At the PET-MAD-S 1.6 (machine-learned potential) level, Rb2K2Zn2SiGe (space group Cm) (Cm order with 67% unlike pairs) shows a shear modulus (Hill average) of 7.60 GPa, a Young's modulus (Hill average) of 19.68 GPa, a highest zone-centre vibration of the computed cell of 355.3 cm⁻¹, an energy relative to the Amm2 order of 0.193 meV/atom, a Poisson's ratio (Hill average) of 0.295 and a longitudinal speed of sound in a polycrystal of 2.931 km/s.
According to MACE-MPA-0 (machine-learned potential), La3ScAl5Ga6 (space group F222) has an energy of formation of -0.5 eV/atom.
According to HLE17, spinel CdAl2O4 (space group Fd-3m) (at 4 GPa) has a mean electron mass of 0.37 m_e.
At the TASK level, Rb2CdGeSe4 (space group I-4) (+1.5% shear strain between [100] and [001]) shows a computed band gap of 2.8 eV.